First-principles data

Calculations on interstitial C at the coincidence interface of B20 CoSi(001) with Ti(0001) (lowest-energy interstice, 1 solute/1.15 nm², 6:15 surface cells, 0° twist, 3.4% and -0.5% strain in Ti) with r²SCAN (remark: not checked against measurements; an idealized interface, with no sites tried inside the Ti; the partner has distorted; the host has moments that may be an artifact; the interface was relaxed in a higher electronic state) yield a ΔE_seg (bulk interstitial reference in CoSi, negative = segregation favored) of -5.52 eV.

Calculations on P42/nmc-phase Hf0.75Zr0.25O2 whose cation sites are 6.25% Sc and whose O sites are 1.56% vacant, the vacancies compensating the dopant (σ = 0, single SQS configuration, Hf23Zr7Sc2O63) with r²SCAN+rVV10 (remark: this method missed its lab check; functionals disagree widely) yield an εr^S (static, mean) of 60.7, a lowest principal low-frequency permittivity at constant strain, electronic plus ionic of 18.6, a second-largest principal static permittivity at constant strain of 67.9 and a largest principal low-frequency dielectric constant, clamped (fixed strain) of 95.8.

Calculations on gaseous GaH3(OMe2) (name: (dimethyl ether)trihydridogallium) with binary-encounter-Bethe (BEB) theory on Hartree-Fock orbitals with an ωB97M-V threshold (remark: not checked against measurements) yield a maximum of the total ionization cross section σ_ion(E) for electron collisions of 11.3 Å² and an electron energy at which the ionization cross section peaks of 77 eV.

Calculations on Si-O bond breaking by HF2⁻(aq) in SiO2 modeled as a Si(OSiH3)3-OH cluster (3 additional explicit water molecules, 1 M etchant, associative mechanism) with DLPNO-CCSD(T)/CBS//B3LYP-D4 plus ωB97M-V/SMD solvation (remark: this method missed its lab check; the change with temperature is unreliable) yield a log10 of the pseudo-first-order Eyring rate constant per bond in s⁻¹ at 80 °C and 1 mol/L etchant of 2.2.

With scalar-relativistic ωB97M-V, we obtain for an isolated Ti⁰–Lu⁰ atom pair (pair energy minus the sum of the isolated-atom energies, lowest state found) (remark: not checked against measurements) an interaction energy at a separation of 1.3 Å of 33.17 eV, an interaction energy at a separation of 1.4 Å of 21.15 eV, an interaction energy at a separation of 1.5 Å of 13.31 eV, an interaction energy at a separation of 1.6 Å of 8.229 eV, an interaction energy at a separation of 1.8 Å of 3.165 eV and an interaction energy at a separation of 2 Å of 1.214 eV.

Calculations on the reaction Mo(PhEt)2* + O* → Mo(PhEt)* + cyclo[C(CH2CH3)(O)CHCHCHCHCH]* on Mo(110) (PhEt: ethylbenzene) with r²SCAN+rVV10//rev-vdW-DF2 (remark: this method puts whole depositions too far uphill) yield an energy of reaction with all species adsorbed separately of -1.68 eV.

Calculations on a Ga atom (bonded to 4 O; 3.92 Å from the defect) at an O vacancy holding one H (charge -1; as H on metal; the missing O was bonded to 1 In and 2 Zn; nearest metals Zn at 1.9 Å, In at 2.2 Å, Zn at 2.4 Å, Ga at 3.0 Å and Zn at 3.5 Å) in amorphous InGaZnO4 with r²SCAN (remark: not checked against measurements; a learned potential made the glass; metals trap two of the electrons, and in HSE06 such forms are almost never as stable as charge +1; without the cell's charged background, about 0.2 eV higher per unit of positive charge; with the core hole its sign may differ) yield a Ga 1s XPS binding energy shift (initial-state approximation) referenced to the mean of all Ga sites in the defect-free film of 0.14 eV and a defect-induced initial-state shift in the Ga 1s binding energy of the same atom of -0.24 eV.

Calculations on an In atom (neighbours O at 2.05, 2.15, 2.19, 2.19, 2.35 and 2.64 Å; nearest metal Ga at 3.04 Å; 3.16 Å from the defect) at interstitial H (charge +1; as a hydroxyl; nearest metals In at 2.5 Å, In at 2.7 Å, In at 2.7 Å, Ga at 2.8 Å and Ga at 2.9 Å) in amorphous In-Ga mixed oxide with a molar In-to-Ga ratio of 3:1 with HSE06 ΔSCF on r²SCAN geometries (remark: not checked against measurements; a learned potential made the glass; includes a lasting rearrangement of the glass; without the cell's charged background, about 0.2 eV higher per unit of positive charge) yield an In 3d core-level binding energy shift relative to the In average in the defect-free film of 0.12 eV.

Calculations on a P dopant on an O site in m-hafnium oxide (charge 0, spin 1/2, on the O site with 3 Hf at a mean 2.08 Å, about C1 symmetry, nucleus: Hf with 6 O at 2.03 to 2.24 Å and 1 P at 2.75 Å, 2.75 Å from the atom with the most spin) with r²SCAN on HSE06 geometries (remark: this charge is never the stable one; the isotropic part lacks core polarization) yield an isotropic hyperfine coupling constant of ¹⁷⁷Hf of 21.4 MHz and a dipolar ¹⁷⁷Hf hyperfine coupling constant T (A∥ = a_iso + 2T) of 2.85 MHz.

Calculations on a vacancy on the In sublattice in bixbyite indium oxide (Ia-3) (charge 0, spin 1/2, on the In site with 6 O at a mean 2.19 Å, about C2 symmetry, nucleus: In with 6 O at 2.07 to 2.28 Å, 4.43 Å from the atom with the most spin, mean of 2 alike) with r²SCAN on HSE06 geometries yield a ¹¹⁵In nuclear quadrupole coupling constant of 163 MHz and a spin density integrated over the atom's Voronoi cell of 0.000 electrons.

With harmonic transition-state theory on rev-vdW-DF2, we obtain for the reaction BBB* → B2* + B* on Al-terminated Al3Ti(110) (remark: this method missed its lab check on barriers; the surface itself rearranges; the saddle has no imaginary mode on a rigid slab) a log10 of the rate constant of the forward reaction in s⁻¹ at 200 °C of -0.4, a log10 of the rate constant of the forward reaction in s⁻¹ at 300 °C of 1.9, a log10 of the rate constant of the forward reaction in s⁻¹ at 400 °C of 3.6 and a base-10 logarithm of the per-site reverse rate constant in s⁻¹ at 300 °C and unit coverages of 8.1.

With r²SCAN with a full core hole, we obtain for an O atom (neighbours Zn at 2.01 Å (which has 4 O), In at 2.11 Å (5 O), In at 2.17 Å (7 O), In at 2.30 Å (6 O); 2.51 Å from the defect) at an O vacancy (charge +2; the missing O was bonded to 2 In and 1 Zn; nearest metals Zn at 2.0 Å, In at 2.4 Å, In at 2.5 Å, In at 3.4 Å and In at 3.5 Å) in amorphous multicomponent oxide with In, Ga and Zn cations in a mole ratio of 5:1:3 (remark: such values missed their lab check; a learned potential made the glass) a change in oxygen K-edge X-ray absorption onset energy from that of the same atom without the defect of 0.02 eV and a shift in the center of gravity of the O K-edge absorption relative to the same atom without the defect of -0.09 eV.

With HSE06, we obtain for H at an interstitial site in wurtzite gallium nitride (P63mc) (net spin moment: 1 μB for charge 0, 0 μB for charge -1) (remark: one charge is never the lowest (negative U)) a configuration-coordinate difference ΔQ between the q = 0 and q = -1 equilibrium geometries of 2.13 amu^½ Å and a ΔR_max between charge states 0 and -1 of 0.23 Å.

Calculations on a Si–vacancy defect pair (Si_Ga–V_Ga) in CuAu-I ordered InGaAs2 (ordered alloy, ground-state structure in each charge state) with HSE06 (remark: not checked against measurements) yield a formation energy relative to the unstrained crystal at -1.5% hydrostatic volume strain, charge -1, Fermi energy at the valence band edge of -111 meV, a formation energy relative to the unstrained crystal at +1.5% hydrostatic volume strain, charge -1, Fermi energy at the valence band edge of 85 meV, a ΔE_form (-2% biaxial strain, (001) plane, q = -1, EF at VBM) of -147 meV, a ΔE_form (+2% biaxial strain, (001) plane, q = -1, EF at VBM) of 10 meV, a strain-induced shift in formation energy for the lowest-energy defect orientation, uniaxial stress along tetragonal [100], -1% strain, q = -1, EF = E_VBM of -71 meV and a strain-induced shift in formation energy for the lowest-energy defect orientation, uniaxial stress along tetragonal [100], +1% strain, q = -1, EF = E_VBM of -25 meV.

With RPBE//rev-vdW-DF2, we obtain for AlH(CH3)Cl* dissociation to Al(CH3)Cl* + H* on the CoAl(110) surface exposing both Al and Co a reaction barrier measured from the adsorbed reactant of 0.03 eV and an energy of the activated complex relative to the reactant in the gas phase of -1.93 eV.

With transition-state theory on optB88-vdW//r²SCAN+rVV10, we obtain for the reaction O-H* + Hf(NMe2)4 → O-Hf(NMe2)3* + HNMe2 (with further changes of bonds; Hf(NMe2)4 = tetrakis(dimethylamido)hafnium) on a-WO3 with 4.1 OH/nm² (W native oxide model) (1.46 nm² slab cell, gas phase at 10 Pa) (remark: r2SCAN+rVV10 missed its lab check on sticking probabilities; an upper limit; from a constrained structure, not a true saddle; includes a surface proton's move; one patch of a glass that a learned potential made; other bonds change too; with estimated vibrations) a log10 of the net rate per site in s⁻¹ at 150 °C, ignoring competing reactions of 3.4, a log10 of the net rate per site in s⁻¹ at 250 °C, ignoring competing reactions of 4.0, a log10 of the net rate per site in s⁻¹ at 350 °C, ignoring competing reactions of 3.6 and a log10 of the net rate per site in s⁻¹ at 450 °C, ignoring competing reactions of 2.6.

Calculations on aluminum replacing hafnium paired with a vacancy of oxygen at the 180-degree domain wall on (010) in polar orthorhombic (Pca21) HfO2 (same sign of tetragonal distortion in both domains, no polar-layer offset, defect of charge +1 at fractional coordinates (0, 0, 0) and (0.25, -0.25, -0.25) of the paraelectric parent, 3-coordinated oxygen site, wall area 53 Å² per defect) with r²SCAN+rVV10 (remark: not checked against measurements; uncorrected for its images' field, which can attract the wall) yield an E_bind (defect–wall, positive when attractive) of 0.340 eV and an absolute domain-to-domain energy difference of the defect of 0.057 eV.

With r²SCAN, we obtain for H_O in a-InGaO (In:Ga = 1:1) (Ga–H–In bridge in charge state +1, Ga–H 1.61 Å, H–In 2.26 Å, min. H···O separation 2.65 Å) (remark: a learned potential made the glass; this method's wavenumbers just missed their lab check) a highest H vibrational frequency in the harmonic approximation of 1712 1/cm and a Bader atomic charge of H of -0.47 e.

Calculations on an O atom (bonded to 2 In and 2 Zn; 3.91 Å from the defect) at interstitial H (charge -1; as H on metal; nearest metals In at 1.9 Å, In at 1.9 Å, Ga at 2.8 Å, Ga at 2.9 Å and In at 3.2 Å) in amorphous multicomponent oxide with In, Ga and Zn cations in a mole ratio of 4:2:3 with r²SCAN (remark: such values missed their lab check; a learned potential made the glass; usually not the lowest form at this charge) yield a C_Q (e²qQ/h) of ¹⁷O of -1.01 MHz and an electric field gradient asymmetry parameter of 0.81.

With rev-vdW-DF2, we obtain for the decomposition of SiH2F2* into SiHF2* and H* over the Mo/Si-terminated (110) facet of MoSi2 in its tetragonal phase (remark: not checked against measurements) an energy of reaction with all species adsorbed separately of 0.02 eV.

Calculations on the reaction O-H* + HfCl4 → O-HfCl3* + HCl at a full inhibitor layer of (3-aminopropyl)triethoxysilane (bound by APTES + H* → SiC7H18NO2* + C2H6O; 1.4 per nm²) on a-SiO2 slab with 4.1 surface OH per nm² (1.45 nm² supercell) with optB88-vdW//r²SCAN+rVV10 (remark: not checked against measurements; from a constrained structure, not a true saddle; one patch of a glass that a learned potential made; the products lie above the transition state; the slab has a lower form) yield an apparent barrier (transition state vs. separated reactants) of -0.75 eV and an inhibitor-induced shift in transition-state energy (inhibited minus uninhibited surface, each at its best site) of -0.06 eV.

Calculations on the gas-phase ion-pair formation e⁻ + AlCl(OEt) → Al(OEt)⁺ + Cl⁻ + e⁻ with B2GP-PLYP-D3(BJ)//ωB97X-D3(BJ) (remark: not checked against measurements) yield a thermodynamic energy threshold E_thr at 0 K of 8.00 eV.

Calculations on the gas-phase dissociation nPrNH2 → C2H5 + CH2NH2 (parent molecule: propylamine) with PBE0-D3(BJ)//ωB97X-D3(BJ) (remark: not checked against measurements) yield a dissociation energy at 0 K of 3.27 eV.

Calculations on the initial uptake of bis(ethylcyclopentadienyl)ruthenium after the inhibitor ethanol (100 Pa; a full layer wherever it stays) on bare (100)-oriented TiN relative to amorphous Si3N4 with surface group densities of 4.3 nm⁻² for NH2 and 4.3 nm⁻² for NH (10 Pa precursor partial pressure) with transition-state theory on rev-vdW-DF2//r²SCAN+rVV10 (no better than guessing on published processes) (remark: this method missed its lab check on sticking probabilities; first steps on ideal surfaces, not a film's selectivity; one patch of a glass that a learned potential made; the slab has a lower form; this approach missed its lab check on selectivity; uptake on Si3N4 is rough; uptake on TiN(100) is rough) yield an orders of magnitude in uptake-rate ratio, TiN(100) over Si3N4, at 150 °C of -4.1, an orders of magnitude in uptake-rate ratio, TiN(100) over Si3N4, at 250 °C of -3.2 and an orders of magnitude in uptake-rate ratio, TiN(100) over Si3N4, at 350 °C of -2.6.